Al2AuBa [R3m, no. 160] by r²SCAN → spectral extent of optical hyperbolicity 0.00 eV, absorptive part ε2 of the interband dielectric function averaged from 800 to 2500 nm 27
Au2RuSc3 [P4/mmm, no. 123] by r²SCAN → spectral extent of optical hyperbolicity 0.00 eV, absorptive part ε2 of the interband dielectric function averaged from 800 to 2500 nm 21
AgCuSr2 [Amm2, no. 38] by r²SCAN → spectral extent of optical hyperbolicity 0.00 eV, absorptive part ε2 of the interband dielectric function averaged from 800 to 2500 nm 26
CaGaMg2 [P4/nmm, no. 129] by r²SCAN → spectral extent of optical hyperbolicity 0.49 eV, absorptive part ε2 of the interband dielectric function averaged from 800 to 2500 nm 36
DyInMg [P-62m, no. 189] by r²SCAN → spectral extent of optical hyperbolicity 0.00 eV, absorptive part ε2 of the interband dielectric function averaged from 800 to 2500 nm 35
GaLaNi2P [P4/nmm, no. 129] by r²SCAN → spectral extent of optical hyperbolicity 0.00 eV, absorptive part ε2 of the interband dielectric function averaged from 800 to 2500 nm 26
AlGaNbTi [Pmmm, no. 47] by r²SCAN → spectral extent of optical hyperbolicity 0.00 eV, absorptive part ε2 of the interband dielectric function averaged from 800 to 2500 nm 35
P3SSc6Se2 [C2/m, no. 12] by r²SCAN → spectral extent of optical hyperbolicity 0.00 eV, absorptive part ε2 of the interband dielectric function averaged from 800 to 2500 nm 3.8
Mg3PdAu [Cmcm] by r²SCAN → spectral extent of optical hyperbolicity 0.00 eV, absorptive part ε2 of the interband dielectric function averaged from 800 to 2500 nm 39
Bi [Cmmm] by r2SCAN+rVV10 → spectral extent of optical hyperbolicity 0.00 eV, absorptive part ε2 of the interband dielectric function averaged from 800 to 2500 nm 47
Au4CuSi3Sr2 [P-4m2, no. 115] by r²SCAN → spectral extent of optical hyperbolicity 0.00 eV, absorptive part ε2 of the interband dielectric function averaged from 800 to 2500 nm 25
SrMgAgZn2 [Imm2] by r²SCAN → spectral extent of optical hyperbolicity 0.00 eV, absorptive part ε2 of the interband dielectric function averaged from 800 to 2500 nm 34
YNiAs2 [P4/nmm] by r²SCAN → spectral extent of optical hyperbolicity 0.00 eV, absorptive part ε2 of the interband dielectric function averaged from 800 to 2500 nm 43
La2Mg5 [Ibam, no. 72] by r²SCAN → spectral extent of optical hyperbolicity 0.00 eV, absorptive part ε2 of the interband dielectric function averaged from 800 to 2500 nm 39
Ca3Cu2In3 [C2/m] by r²SCAN → spectral extent of optical hyperbolicity 0.00 eV, absorptive part ε2 of the interband dielectric function averaged from 800 to 2500 nm 32
Ag6InZn5 [Cmmm, no. 65] by r²SCAN → spectral extent of optical hyperbolicity 0.00 eV, absorptive part ε2 of the interband dielectric function averaged from 800 to 2500 nm 16